{"formula": "Li4AlGa3O8", "sg": "No. 1", "xc": "r²SCAN", "theoretical direct band gap [eV]": 4.357}
{"formula": "Rb4AgH5", "sg": "No. 166", "case": "constrained to the Rb4KH5 lattice", "xc": "HSE", "theoretical direct band gap [eV]": 2.467}
{"formula": "NaAlTe2", "sg": "I-42d", "case": "on the lattice of AgAlTe2", "xc": "MN12-SX", "theoretical direct band gap [eV]": 3.257}
{"formula": "Rb2AgAsF6", "sg": "Fm-3m", "xc": "HSE", "theoretical direct band gap [eV]": 4.693}
{"formula": "Al3BAs3Sb", "sg": "No. 38", "case": "constrained to the Al3BP3Sb lattice", "xc": "HSE", "theoretical direct band gap [eV]": 1.356}
{"formula": "CaZrNb2O8", "sg": "No. 119", "xc": "DD-r2SCANH", "theoretical direct band gap [eV]": 5.683, "median energy of optical transitions [eV]": 10.34}
{"formula": "Sb2STe2", "sg": "No. 10", "case": "uniaxially strained by +1% along [010]", "xc": "PBEsol+D3", "remark": "doubtful: the gap is so narrow that the bands may be crossed or inverted", "theoretical direct band gap [eV]": 0.244}
{"formula": "15R-ZnS", "sg": "R3m", "case": "+1.5% uniaxial strain along [0001], other dimensions held", "xc": "HSE", "theoretical direct band gap [eV]": 3.246, "harmonic mean of the directional hole effective masses [m₀]": 0.479, "E(ε) − E(0) [meV atom⁻¹]": 1.651, "uniaxial tensile stress (negative in compression) [GPa]": 1.664, "experiment": "unstrained ZnS (phase not stated): hole mass = 0.59 m_e; unstrained ZnS (sphalerite, F-43m): band gap = 3.6 eV"}